DFT results

| crystal | symmetry | system | method | result |
|---|---|---|---|---|
| cadmium mercury telluride CdHg6Te7 | Cm | I atom occupying a Te lattice site (I_Te) (site 2 of 7), 1 in 21 | HSE | calculated highest occupied to lowest unoccupied eigenvalue gap 0.000 eV |
| In2Ga3P2Sb3 | Cm | - | PBEsol+D3(BJ) | calculated highest occupied to lowest unoccupied eigenvalue gap 0.056 eV |
| indium gallium phosphide InGa7P8 | Amm2 | neutral vacancy on the P sublattice (V_P) (site 2 of 4), 32-atom cell | LDA | calculated highest occupied to lowest unoccupied eigenvalue gap 0.000 eV |
| Hg5Se3Te2 | Cm | Bi atom occupying a Hg lattice site (Bi_Hg) (site 3 of 3), 1 in 15 | LDA | calculated highest occupied to lowest unoccupied eigenvalue gap 0.000 eV |
| La2Zn2AsSbO2 | P4mm | In atom occupying a Zn lattice site (In_Zn), 1 in 8 | rVV10 | calculated highest occupied to lowest unoccupied eigenvalue gap 0.000 eV |
| rutile SnO2 | P42/mnm | Li atom occupying a Sn lattice site (Li_Sn), 1 in 8 | SCAN+rVV10 | calculated highest occupied to lowest unoccupied eigenvalue gap 0.000 eV |
| hafnium platinum germanide HfPtGe | Pnma | neutral Hf on the Pt site (Hf_Pt), 24-atom cell | vdW-DF3-opt1 | calculated highest occupied to lowest unoccupied eigenvalue gap 0.000 eV |
| KClF6 | R-3 | Se atom occupying a Cl lattice site (Se_Cl), 1 in 4 | GGA-PBEsol | calculated highest occupied to lowest unoccupied eigenvalue gap 0.462 eV |
| In5AlP3As3 | P1 | Sb atom occupying a P lattice site (Sb_P) (site 3 of 3), 1 in 6 | GGA-PBEsol | calculated highest occupied to lowest unoccupied eigenvalue gap 0.181 eV |
| Mg3Sc2SiO8 | Cm | neutral Mg vacancy (site 2 of 3), 28-atom cell | DD-r2SCANH | calculated highest occupied to lowest unoccupied eigenvalue gap 3.231 eV; net spin magnetization integrated over the cell 2 Bohr magnetons; maximum atom-resolved spin moment 0.836 Bohr magnetons |
| ZrSHBr | - | neutral vacancy on the Br sublattice (V_Br) in a sheet, 48-atom cell | HISS | calculated highest occupied to lowest unoccupied eigenvalue gap 1.273 eV; net spin magnetization integrated over the cell 1 Bohr magnetons; maximum atom-resolved spin moment 0.081 Bohr magnetons |
| rubidium lanthanum bismuth selenide Rb2LaBiSe4 | P2/m | neutral Rb on the La site (Rb_La), 32-atom cell | DD-r2SCANH | calculated highest occupied to lowest unoccupied eigenvalue gap 0.000 eV; maximum atom-resolved spin moment 0.169 Bohr magnetons |
| fergusonite YNbO4 | - | Pd atom occupying a Nb lattice site (Pd_Nb), 1 in 8 | r2SCAN+D3(BJ) | calculated highest occupied to lowest unoccupied eigenvalue gap 0.499 eV |
| monoclinic wolframite ScNbO4 | - | Ir atom occupying a Nb lattice site (Ir_Nb), 1 in 4 | HISS | calculated highest occupied to lowest unoccupied eigenvalue gap 2.330 eV; net spin magnetization integrated over the cell 2 Bohr magnetons; maximum atom-resolved spin moment 1.070 Bohr magnetons |
| zirconium telluride ZrTe3 | - | isolated sheet | HSE | calculated highest occupied to lowest unoccupied eigenvalue gap 0.000 eV |
| Ga2Al2AsSb3 | Pmm2 | Ge atom occupying a Ga lattice site (Ge_Ga) (next to 2 As and 2 Sb), 1 in 8 | GGA-PBEsol | calculated highest occupied to lowest unoccupied eigenvalue gap 0.000 eV |